Simulation summary

## polar orthorhombic (Pca21) ZrO2 with Pr on 12.5% of the cation sites and compensating vacancies on 3.12% of the O sites, stress-free, one quasi-random Zr28Pr4O62 cell
HSE06 results
remark: not checked against measurements; the polar phase is strongly distorted
Hill-averaged bulk modulus: 182 GPa
G_VRH: 82 GPa

## polar orthorhombic (Pca21) Hf0.5Zr0.5O2 with Ta on 12.5% of the cation sites and N on 6.25% of the anion sites, stress-free, one quasi-random Hf14Zr14Ta4O60N4 cell
LDA results
remark: not checked against measurements
Hill-averaged bulk modulus: 239 GPa
G_VRH: 117 GPa